Calculated properties

Task: estimate the PBEsol result for wurtzite ZnS (space group P63mc) (started as wurtzite).
Answer: energy relative to the R3m (form 1) structure -1.25 meV/atom